{"compound": "cubic Mg₃CuO₄", "space_group": "Pm-3m, cubic", "system": "-0.5% equibiaxial strain in (001)", "method": "r2SCAN meta-GGA", "mass per unit volume [g/cm3]": 4.545, "mean nearest-neighbor separation [Å]": 2.086, "distance from copper to the closest atom in its first coordination shell [Å]": 2.086, "maximum distance from Cu to its first-shell neighbors [Å]": 2.104, "(001) out-of-plane strain [%]": 0.388}
{"compound": "cubic MnLi", "space_group": "Pm-3m, cubic", "method": "GGA-PBE", "mass per unit volume [g/cm3]": 3.531, "mean nearest-neighbor separation [Å]": 2.664, "unit-cell parameter a [Å]": 3.076, "mean bond length between the Li site and its 8 nearest neighbours [Å]": 2.664}
{"compound": "trigonal Ge₆S₅Se", "space_group": "P-3m1, trigonal", "method": "GGA-PBEsol", "mass per unit volume [g/cm3]": 4.812, "mean nearest-neighbor separation [Å]": 2.681, "unit-cell parameter a [Å]": 3.801, "cell parameter along the c axis [Å]": 18.62, "mean bond length between the Ge site and its 6 nearest neighbours [Å]": 2.688}
{"compound": "tetragonal Pt₂Fe₃", "space_group": "I4/mmm, tetragonal", "method": "GGA-PBE", "mass per unit volume [g/cm3]": 13.73, "mean nearest-neighbor separation [Å]": 2.530, "unit-cell parameter a [Å]": 2.877, "cell parameter along the c axis [Å]": 16.30, "mean bond length between the Fe site and its 12 nearest neighbours [Å]": 2.639}
{"compound": "cubic Laves phase Au₂Pb", "system": "-1.6% equibiaxial strain in (001)", "method": "r2SCAN meta-GGA", "remark": "doubtful: the k-mesh, or the interpolation on it, may be too coarse", "mass per unit volume [g/cm3]": 15.52, "(001) out-of-plane strain [%]": 2.017}
{"compound": "monoclinic SnWO₅", "space_group": "Pm, monoclinic", "method": "GGA-PBEsol", "mass per unit volume [g/cm3]": 6.650, "mean nearest-neighbor separation [Å]": 1.898, "unit-cell parameter a [Å]": 3.794, "unit cell dimension b [Å]": 3.778, "cell parameter along the c axis [Å]": 6.730, "conventional unit cell angle β [degrees]": 98.00}
{"compound": "SrSc2NbO6", "space_group": "R32", "method": "GGA-PBEsol", "mass per unit volume [g/cm3]": 4.838, "mean nearest-neighbor separation [Å]": 2.003, "unit-cell parameter a [Å]": 5.641, "cell parameter along the c axis [Å]": 13.69, "mean bond length between the Nb site and its 3 nearest neighbours [Å]": 1.931}
{"compound": "TaNbCN", "space_group": "Amm2", "system": "started as Amm2", "method": "GGA-PBEsol", "mass per unit volume [g/cm3]": 11.59, "mean nearest-neighbor separation [Å]": 2.191, "unit-cell parameter a [Å]": 4.415, "unit cell dimension b [Å]": 4.414, "cell parameter along the c axis [Å]": 13.23, "minimum distance from Nb to any other atom [Å]": 2.184}
{"compound": "orthorhombic Pt₂NiSi₆", "space_group": "Immm, orthorhombic", "method": "GGA-PBEsol", "mass per unit volume [g/cm3]": 7.620, "mean nearest-neighbor separation [Å]": 2.376, "unit-cell parameter a [Å]": 3.998, "unit cell dimension b [Å]": 5.630, "cell parameter along the c axis [Å]": 11.96, "mean bond length between the Pt site and its 8 nearest neighbours [Å]": 2.487}
{"compound": "Rb3BiCl6", "space_group": "Fm-3m", "experiment": "Rb3BiCl6 (phase not stated): density = 3.24 g/cm³ (298 K, pycnometry)", "method": "r2SCAN meta-GGA", "mass per unit volume [g/cm3]": 2.953, "mean nearest-neighbor separation [Å]": 3.007, "unit-cell parameter a [Å]": 11.51, "average distance from the Rb site to the atoms in its nearest-neighbour shell [Å]": 3.871}
{"compound": "monoclinic IrPt₂PdSi₄", "space_group": "Pm, monoclinic", "method": "GGA-PBE", "mass per unit volume [g/cm3]": 11.06, "mean nearest-neighbor separation [Å]": 2.431, "unit-cell parameter a [Å]": 5.542, "unit cell dimension b [Å]": 3.585, "cell parameter along the c axis [Å]": 6.056, "conventional unit cell angle β [degrees]": 90.44}
{"compound": "rhombohedral NaNO₃", "space_group": "R3m, rhombohedral", "experiment": "NaNO3 (soda niter, R-3c): density = 2.261 g/cm³ (from X-ray cell)", "method": "r2SCAN meta-GGA", "mass per unit volume [g/cm3]": 2.400, "mean nearest-neighbor separation [Å]": 1.499, "unit-cell parameter a [Å]": 5.028, "cell parameter along the c axis [Å]": 8.059, "mean bond length between the Na site and its 9 nearest neighbours [Å]": 2.595}
{"compound": "rhombohedral V₂WTi₂C₅", "space_group": "R-3m, rhombohedral", "method": "GGA-PBEsol", "mass per unit volume [g/cm3]": 7.730, "mean nearest-neighbor separation [Å]": 2.109, "unit-cell parameter a [Å]": 2.994, "cell parameter along the c axis [Å]": 36.65, "mean bond length between the Ti site and its 6 nearest neighbours [Å]": 2.131}
{"compound": "monoclinic Hf₂Ta₅N₇", "space_group": "C2/m, monoclinic", "method": "GGA-PBE", "mass per unit volume [g/cm3]": 14.61, "mean nearest-neighbor separation [Å]": 2.201, "unit-cell parameter a [Å]": 10.43, "unit cell dimension b [Å]": 3.124, "cell parameter along the c axis [Å]": 9.524, "conventional unit cell angle β [degrees]": 95.17}
{"compound": "cubic VNiSi", "space_group": "F-43m, cubic", "method": "GGA-PBEsol", "mass per unit volume [g/cm3]": 5.744, "mean nearest-neighbor separation [Å]": 2.347, "unit-cell parameter a [Å]": 5.420, "mean bond length between the Ni site and its 8 nearest neighbours [Å]": 2.347}
{"compound": "tetragonal ordered Ti₀.₅Zr₀.₅C", "space_group": "P4/mmm, tetragonal", "method": "GGA-PBE", "mass per unit volume [g/cm3]": 5.768, "mean nearest-neighbor separation [Å]": 2.266, "unit-cell parameter a [Å]": 3.219, "cell parameter along the c axis [Å]": 4.533, "mean bond length between the Ti site and its 6 nearest neighbours [Å]": 2.273}
{"compound": "orthorhombic CoRuGeSi", "space_group": "Pmn2₁, orthorhombic", "method": "GGA-PBEsol", "mass per unit volume [g/cm3]": 8.286, "mean nearest-neighbor separation [Å]": 2.357, "unit-cell parameter a [Å]": 2.984, "unit cell dimension b [Å]": 5.638, "cell parameter along the c axis [Å]": 6.212, "mean bond length between the Ru site and its 10 nearest neighbours [Å]": 2.608}
{"compound": "cubic MnV", "space_group": "Pm-3m, cubic", "method": "GGA-PBEsol", "remark": "doubtful", "mass per unit volume [g/cm3]": 7.629}
{"compound": "monoclinic In₅AlSb₆", "space_group": "Cm, monoclinic", "method": "GGA-PBEsol", "mass per unit volume [g/cm3]": 5.472, "mean nearest-neighbor separation [Å]": 2.769, "unit-cell parameter a [Å]": 15.14, "unit cell dimension b [Å]": 4.568, "cell parameter along the c axis [Å]": 12.92, "conventional unit cell angle β [degrees]": 115.2}
{"compound": "tetragonal Ca₂HfZrO₆", "space_group": "I4/m, tetragonal", "method": "GGA-PBEsol", "mass per unit volume [g/cm3]": 5.749, "mean nearest-neighbor separation [Å]": 2.135, "unit-cell parameter a [Å]": 5.611, "cell parameter along the c axis [Å]": 8.182, "mean bond length between the Ca site and its 8 nearest neighbours [Å]": 2.636}
{"compound": "cubic MgTlH₃", "space_group": "Pm-3m, cubic", "system": "+2% equibiaxial strain in (110)", "method": "GGA-PBE", "mass per unit volume [g/cm3]": 5.659, "mean nearest-neighbor separation [Å]": 2.197, "distance from thallium to the closest atom in its first coordination shell [Å]": 2.833, "maximum distance from Tl to its first-shell neighbors [Å]": 2.913, "(110) out-of-plane strain [%]": -0.817}
{"compound": "trigonal ordered Cd₀.₅Zn₀.₅Te", "space_group": "P3m1, trigonal", "method": "GGA-PBE", "mass per unit volume [g/cm3]": 5.475, "mean nearest-neighbor separation [Å]": 2.729, "unit-cell parameter a [Å]": 4.509, "cell parameter along the c axis [Å]": 7.458, "mean bond length between the Te site and its 4 nearest neighbours [Å]": 2.775}
{"compound": "monoclinic Te", "space_group": "C2/m, monoclinic", "experiment": "Te (trigonal, P3121): density = 6.2 g/cm³", "method": "PBE+D3(BJ)", "mass per unit volume [g/cm3]": 6.820, "mean nearest-neighbor separation [Å]": 3.122, "unit-cell parameter a [Å]": 7.622, "unit cell dimension b [Å]": 4.439, "cell parameter along the c axis [Å]": 5.510, "conventional unit cell angle β [degrees]": 90.32}
{"compound": "NaCl", "experiment": "density = 2.165 g/cm³ (rock salt), a = 5.63 Å (X-ray diffraction)", "method": "r2SCAN meta-GGA", "mass per unit volume [g/cm3]": 2.218, "mean nearest-neighbor separation [Å]": 2.797, "unit-cell parameter a [Å]": 5.593, "mean bond length between the Na site and its 6 nearest neighbours [Å]": 2.797}